The reaction Ta-O + CH3OH → Ta-OCH3 + H-O of one molecule with one Ta-O bond in amorphous-phase Ta2O5 (in the absence of the molecule, at one typical unreacted 2.11 Å bond, where the Ta to be attacked has 6 O ligands and the leaving O binds 3 Ta at 104° and 127° to that bond) was studied in r2SCAN+rVV10 (remark: a learned potential made the glass), where its Bader charge of the attacked Ta equals 2.95 e and its Bader charge of the leaving O equals -1.26 e.